[r²SCAN] H_i in a-In-Hf-Zn-O (In:Hf:Zn = 3:1:2), 145-atom model no. 3, E_F = E_CBM, chemical potential from ½H2 (remark: a learned potential made the glass; the activation energy is too high, to judge by measurements on In-Ga-Zn oxides): sum of the lowest formation energy and the long-range migration barrier, charge +1 = 0.17 eV